Simulation summary

AlN in P63mc, cleavage through a sheet of Zn on Al sites in the (10-10) plane, wurtzite structure, 1.62 Zn per nm² or 1 per 4 primitive cells of the plane, neutral cell, cut between atomic planes 1.79 Å apart, with Al and N outermost on both sides | r2SCAN meta-GGA | decohesion energy for complete rigid separation 5.561 J m-2
gaseous SnH3(OiPr), name: trihydrido(isopropoxo)tin | binary-encounter-Bethe (BEB) theory on Hartree-Fock orbitals with an ωB97M-V threshold (remark: this method missed its lab check) | total electron ionization (EI) cross-section maximum 14.3 Å²
interstitial O near the interface of a-SiO<sub>2</sub> on a-InGaZnO<sub>4</sub> (interface model 2), z = 1.9 Å into a-SiO<sub>2</sub> (z = 0 at interface 2), nearest bonded atoms 1 O at q = +1, 1 In and 1 Si at q = -2 | HSE06 hybrid DFT (remark: one site in one model; this method missed its lab check) | A<sub>iso</sub>(17O) of the atom with the highest spin population, q = +1 -50.7 MHz
an extra La atom in amorphous HfO2, Fermi level at mid-gap | PBEsol on r²SCAN geometries (remark: not checked against measurements; a learned potential made the glass) | charge state with the lowest formation energy 3 e
unsupported 6-cation-layer Hf<sub>0.5</sub>Zr<sub>0.5</sub>O<sub>2</sub> (001) slab cleaved from the tetragonal P42/nmc phase, indexing cell: 3.6 × 3.6 × 5.2 Å, cation order: alternating Hf/Zr planes, H<sub>2</sub>O coverage: 2 per 26 Å² cell on each face | r²SCAN+rVV10 (remark: not checked against measurements; the bare film is only metastable; it may have no barrier to the lower form; sensitive to the arrangement of H; only metastable) | change in ionization potential relative to the bare film (from the bulk VBM, averaged over both surfaces) -1.62 eV
a-Ga-Zn-O (cation ratio Ga:Zn = 2:1), Ga atom (bonded to 4 O; 3.83 Å from the defect) at interstitial H (charge -1; as a hydroxyl; nearest metals Ga at 2.4 Å, Zn at 2.5 Å, Zn at 2.6 Å, Zn at 2.6 Å and Ga at 2.7 Å) | HSE06 on r²SCAN geometries (remark: such values missed their lab check; a learned potential made the glass; metals trap two of the electrons; includes a lasting rearrangement of the glass) | C_Q (e²qQ/h) of ⁷¹Ga 18.7 MHz
(101) surface of α-cristobalite SiO<sub>2</sub> with 4.9 Q³ silanols/nm², band of the torsion of OH bonded to Zr (one mode per cell) at the reacting site after the step Zr-O-H* + Hf(NMe2)4 → Zr-O-Hf(NMe2)3* + HNMe2 (earlier: ZrCl4 binds at O-H and loses Cl as HCl, then H2O replaces the grafted group's Cl with OH, releasing HCl (three times)), cell covering 1.6 square nanometres | rev-vdW-DF2 (remark: not checked against measurements; the product may have lower forms; less sure, as it couples to atoms that were held) | infrared intensity per cell for polarization perpendicular to the surface 61 km/mol
a-InGaZnO<sub>4</sub> with 6.9 OH/nm², reaction O-H* + O-GaEt2* → (O)2GaEt* + C2H6 (later ligand exchange; following O-H* + GaEt3 → O-GaEt2* + C2H6; the grafted Ga is bonded to two O of the surface), cell cross-section 1.16 nm² parallel to the surface | r²SCAN+rVV10 (remark: not checked against measurements; includes a rearrangement after desorption; one patch of a glass that a learned potential made) | energy cost of desorbing the gaseous product from the surface -0.87 eV
amorphous indium gallium zinc oxide with an atomic ratio of In:Ga:Zn = 2:3:1, In atom (bonded to 5 O and 1 H; to 6 O without the defect; 2.16 Å from the defect) at an O vacancy holding two H (charge +2; as one H on metal and a hydroxyl; the missing O was bonded to 1 In, 2 Ga and 1 Zn; nearest metals Ga at 1.8 Å, Ga at 2.3 Å, In at 2.4 Å, Zn at 2.8 Å and Ga at 3.4 Å) | r2SCAN meta-GGA (remark: such values missed their lab check, which had only other elements; a learned potential made the glass) | ¹¹⁵In quadrupolar coupling constant C_Q 267 MHz | electric-field-gradient (EFG) asymmetry η 0.20
HCHO adsorbed on the N-terminated (10-11) surface of ε-TaN | r²SCAN+rVV10//rev-vdW-DF2 (remark: the same calculation in rev-vdW-DF2 missed its lab check on binding energies) | harmonic Gibbs free energy of adsorption at 10 Pa and 200 °C -2.22 eV | harmonic Gibbs free energy of adsorption at 10 Pa and 300 °C -1.96 eV | harmonic Gibbs free energy of adsorption at 10 Pa and 400 °C -1.70 eV
HfO<sub>2</sub>:(Gd,F) in the polar Pca2₁ phase, 12.5% cation-site Gd and 6.25% anion-site F, zero pressure, one Hf<sub>28</sub>Gd<sub>4</sub>O<sub>60</sub>F<sub>4</sub> SQS | HSE06 hybrid DFT (remark: not checked against measurements) | lattice parameter a 5.284 Å | lattice parameter b 5.092 Å | lattice parameter c 5.131 Å
bare In0.5Ga0.5As(110), recoil ejection of Ga from the surface, kick 50° from the outward normal at a random open azimuth to the Ga atom, which has 3 Ga-As bonds to the surface and lies 0.84 Å below the highest atom, 1.46 nm² cell at 0 K, one trajectory after a recoil of 11.49 eV | r²SCAN molecular dynamics | normal kinetic energy of the Ga atom at 117.13 fs 2.19 eV | normal kinetic energy of the Ga atom at 137.31 fs 1.63 eV | normal kinetic energy of the Ga atom at 164.89 fs 1.09 eV | normal kinetic energy of the Ga atom at 193.82 fs 0.87 eV
amorphous indium gallium zinc oxide with an atomic ratio of In:Ga:Zn = 3:2:1, Zn atom (neighbours O at 1.98, 2.01, 2.09 and 2.28 Å; H at 1.74 Å; nearest metal Ga at 3.19 Å; 1.74 Å from the defect) at an O vacancy with one H 2.8 Å away (charge 0; as H on metal; the missing O was bonded to 1 In, 1 Ga and 2 Zn; the metals nearest to the vacant site are Ga at 2.0 Å, In at 2.0 Å, Zn at 2.2 Å, Zn at 2.5 Å and In at 3.6 Å) | HSE06 on r²SCAN geometries (remark: a learned potential made the glass; it may ionize in a larger cell; this form is never the stable one in HSE06) | local s spin magnetization inside the PAW sphere -0.003 electrons | l = 1 projected spin population in the atom's PAW augmentation sphere 0.002 electrons | d-orbital spin population in the atom's PAW sphere 0.009 electrons
pristine TiN(100) after an uptake of 1.4 F atoms nm⁻², recoil ejection of TiF from the surface, individual trajectory after a 8.762 eV surface-normal kick toward the vacuum on TiF as a whole, linked to the slab by 5 Ti–N bonds, its Ti located 1.83 Å below the uppermost atom, 0.71 nm² cell at 0 K | r²SCAN molecular dynamics | outward normal displacement Δz of TiF at 149.82 fs 3.52 Å
alpha-quartz germanium(IV) oxide, vanadium in an interstitial position, most stable configuration on the diffusion path | DFT (PBEsol) (remark: a rival form or path lies close; the supercell may bias an open shell's anisotropy; not checked against measurements) | lowest principal value of the force dipole tensor at defect charge q = +2, Fermi level at the top of the valence band (positive when it dilates the crystal) 0.4 eV | intermediate principal value of the elastic dipole tensor (positive = expansive) for charge state +2, Fermi level at the VBM 2.1 eV | largest eigenvalue of the defect force-dipole tensor at charge +2, with the Fermi level at the valence band edge (positive when the defect expands the lattice) 5.5 eV
wurtzite AlN(0001) capacitor with Ru(0001) electrodes under short-circuit boundary conditions, 8 cation planes thick, hcp Ru strained to fit the film, abrupt single-domain model, with 1 N added for each outermost cation at its top interface, polarized toward the top interface, at the interface that the polarization points toward | r²SCAN+rVV10 (remark: not checked against measurements) | d<sub>int</sub> (last cation plane of the film to first plane of the electrode) 3.02 Å | buckling of the interfacial electrode plane 0.02 Å | σ<sub>Bader</sub> (electrode half next to the interface) 6.96 e/nm² | average net charge on the film's outermost nitrogen atoms from Bader analysis -1.77 e | largest outward offset of the film's N from its terminal cation layer 1.78 Å